Computed values

crystal  functional  remark  result
amorphous ZnO-In₂O₃-WO₃-SnO₂ (molar ratio 78.5:4.7:9.4:7.3)  r²SCAN+rVV10  a learned potential made the glass  dens. 6.220 g/cm^3; tensile modulus 96.3 GPa; mean coordination of the cations 4.67; average bond length d_avg 2.003 angstrom; formation energy per atom (E_form) -1.72 eV atom⁻¹
amorphous Sn₀.₄₄Zn₀.₃₆In₀.₂O₁.₅₄  r²SCAN+rVV10  a learned potential made the glass  dens. 6.337 g/cm^3; tensile modulus 114 GPa; mean coordination of the cations 5.24; average bond length d_avg 2.070 angstrom; formation energy per atom (E_form) -1.71 eV atom⁻¹
amorphous GeO₂-ZnO-SnO₂-SiO₂ (molar ratio 30:29:24:17)  r²SCAN with HSE06's shift  a learned potential made the glass  refractive index (633 nm) 1.826
amorphous La₂O₃-SiO₂-Ta₂O₅ (molar ratio 40.8:46.2:13.1)  r²SCAN with HSE06's shift  a learned potential made the glass  theoretical Tauc band gap 5.43 eV; refractive index (633 nm) 1.920
amorphous Si₀.₇Ba₀.₂₅Al₀.₀₅O₀.₄₆N₀.₈₅  r²SCAN with HSE06's shift  a learned potential made the glass  theoretical Tauc band gap 4.00 eV; refractive index (633 nm) 1.888
amorphous Co₇₀B₂₅Fe₅  DFT (r2SCAN)  a learned potential made the glass  dens. 8.180 g/cm^3; average number of nearest neighbors per atom 12.1; average bond length d_avg 2.381 angstrom; formation energy per atom (E_form) 0.00331 eV atom⁻¹
amorphous Fe₃₄Co₂₈P₂₄Si₁₄  DFT (r2SCAN)  a learned potential made the glass  dens. 6.816 g/cm^3; average number of nearest neighbors per atom 11.1; average bond length d_avg 2.489 angstrom; formation energy per atom (E_form) -0.205 eV atom⁻¹
amorphous Al₂O₃-Nb₂O₅-HfO₂ (molar ratio 28.7:26.4:45)  DFT (r2SCAN)  a learned potential made the glass  dielectric constant κ (static) 13.5